Simulation summary

Crystal & Symmetry & System & Functional & Remark & Base-10 logarithm of the solid solubility of argon at 100 °C in atoms per matrix atom & Base-10 logarithm of the solid solubility of argon at 400 °C in atoms per matrix atom & Base-10 logarithm of the solid solubility of argon at 800 °C in atoms per matrix atom \\
\hline
platinum & Fm-3m, no. 225 & Ar at a vacancy trap site, p(Ar) = 1 bar, vacancies in thermal equilibrium, compound formation neglected & r²SCAN+rVV10 on rescaled r²SCAN geometries & not checked against measurements; run without spin, though r2SCAN would give the crystal moments & -83.9 & -49.6 & -33.6 \\
rhodium silicide & Pnma, no. 62 & interstitial Ar atom (Ar_i), kick-out configuration with Ar on the Si site, P_Ar = 1 bar, in the absence of compound formation & r²SCAN+rVV10 on rescaled r²SCAN geometries & not checked against measurements; the small cell strains the interstitial, raising its energy & -131.2 & -75.9 & -50.2 \\
Ni2Si & Pnma & interstitial Ar, Ar takes a site of Si and pushes that atom out, under 1 bar of Ar, if no compound forms & RPBE on rescaled r²SCAN geometries & not checked against measurements; the whole cell distorts with the interstitial, so it may depend much on the cell's size; the small cell strains the interstitial, raising its energy & -150.4 & -86.4 & -56.6 \\